Simulation summary

gaseous TiF4(CO) (name: carbonyltetrafluorotitanium) was studied in ωB97M-V//ωB97X-D3(BJ), where its titanium 3d content of the orbital containing the added electron in the relaxed negative ion equals 74 %, its fluorine 2p content of the orbital containing the added electron in the relaxed negative ion equals 14 %, its fraction of the relaxed anion's excess-electron orbital outside the occupied free-atom shells equals 10 % and its r_rms (added-electron orbital, anion at its optimized geometry) equals 1.1 angstrom. gaseous TiF4(AsH3) (name: (arsine)tetrafluorotitanium) was studied in ωB97M-V//ωB97X-D3(BJ), where its titanium 3d content of the orbital containing the added electron in the relaxed negative ion equals 73 %, its fluorine 2p content of the orbital containing the added electron in the relaxed negative ion equals 14 %, its fraction of the relaxed anion's excess-electron orbital outside the occupied free-atom shells equals 10 % and its r_rms (added-electron orbital, anion at its optimized geometry) equals 1.1 angstrom.